Computed values

## SrLaGaO₄ (strontium lanthanum gallium oxide) [I4mm, No. 107], neutral Ga vacancy (V_Ga), 35-atom cell
PBEsol results
net μ_spin per cell: 3 μB
largest single-site spin moment (m_max): 0.292 μB

## Mo3ReS8 [Pmm2]
r²SCAN results
mean density of states in a window of roughly ±0.4 eV centred on EF: 0.228 states/eV per atom

## wurtzite ZnS [P63mc], (11-20) surface, 3.8 Å film
PBE results
average nearest-neighbor distance: 2.266 angstrom
extent of the slab's atomic coordinates along the surface normal: 2.178 angstrom
shortest interatomic contact: 2.266 angstrom

## CdZn₂O₃ (cadmium zinc oxide) [P31m, No. 157]
MACE-MPA-0 (machine-learned potential) results
cell volume per atom: 14 Å³ per atom

## intermetallic Ni₆CuAg₂In₃ [P6̄m2, No. 187]
PBEsol results
ΔEf: 0.1 eV per atom

## SnPtSe₄ (tin platinum selenide) [P3̄m1, No. 164], Sb incorporated on the Sn sublattice (Sb_Sn), 1 in 4
r²SCAN results
mean density of states in a window of roughly ±0.4 eV centred on EF: 0.225 states/eV per atom

## In₅Ga₃Al₂Sb₁₀ (indium gallium aluminum antimonide) [Pm, No. 6]
r²SCAN results
mean nearest-neighbour (NN) distance of gallium for a coordination number of 4: 2.684 angstrom
mean nearest-neighbour (NN) distance of indium for a coordination number of 4: 2.812 angstrom

## BaCl₂ (barium chloride), thin (110)-oriented layer, about 10 Å thick
HSE06@PBE results
CBM depth below vacuum: 1.2 eV

## AlGa₂P₃ (aluminum gallium phosphide) [Cmc2₁, No. 36]
PBE results
static dielectric constant ε0: 12

## In6PAs3Sb2 [P3m1], neutral As-on-In antisite (site 1 of 6), 36-atom cell, from the pure elements
LDA results
remark: doubtful: it includes the strain energy of another functional's geometry
energy of formation: 0.5 eV

## intermetallic MgLa₆Al [P4/mmm, No. 123], neutral Al vacancy (V_Al), 32-atom cell, from the pure elements
PET-OMAD-S (machine-learned potential) results
energy of formation: 1.5 eV

## MoNbSe₃Te [P3m1, No. 156], As incorporated on the Se sublattice (As_Se) (site 1 of 3), 1 in 12
optB88-vdW results
remark: doubtful: the cells may differ in a second way, such as a distortion that only some of them made, so their differences needn't come from the stated change
substitutional energy: 1.2 eV